First-principles data

Task: estimate the DFT-HSE06 result for BaS (space group Pm-3m).
Answer: calculated bandgap 2.43 eV
Experiment gives BaS (phase not stated) a band gap of 3.81 eV (2 K, indirect, X-Γ).

Q: What does DFT-r2SCAN give for tetragonal Ta₄FeP (space group P4/mcc)?
A: The calculated band-gap energy (incl. SOC) is 0.00 eV.

Task: estimate the DFT-r2SCAN result for WCrSi2 (space group P4mm).
Answer: EFG tensor eigenvalue Vzz for W 0.15 ×10²¹ V/m², η of the EFG at W 0.00, EFG tensor eigenvalue Vzz for Cr -2.61 ×10²¹ V/m², η of the EFG at Cr 0.00, Cr quadrupolar coupling constant CQ (absolute value) 9.48 MHz and highest NQR transition frequency for Cr 4.74 MHz

Task: estimate the DFT-r2SCAN result for Fe4Co8Al3Si (space group R-3m).
Answer: resistivity × MFP, worst axis 16.4 ×10⁻¹⁶ Ω m² and spin polarization of the current 100 %

Task: estimate the DFT-r2SCAN result for hexagonal Rh₂Al₅ (space group P6₃/mmc).
Answer: 400–700 nm absorption cross section per volume of a sphere in water in the small-particle limit 12 μm²/μm³ and 700–1350 nm absorption cross section per volume of a sphere in water in the small-particle limit 4.9 μm²/μm³

Q: What does DFT-r2SCAN give for monoclinic CaCu₂F₆ (space group C2/m)?
A: The effective electron mass at 5° to the ab-plane normal is 38 mₑ and the electron effective mass along b is 42 mₑ.

Q: What does r2SCAN+rVV10 give for tetragonal Ba₄AuGa (space group P4/mmm)?
A: The L* value is 76, the a* value is -3, the b* value is 9 and the chroma C* is 9.

Q: What does DFT-r2SCAN give for rhombohedral Y₂CoOs₃ (space group R3̄m)?
A: The site-resolved magnetic moment (Y) is -0.07 μB and the site-resolved magnetic moment (Co) is 1.50 μB.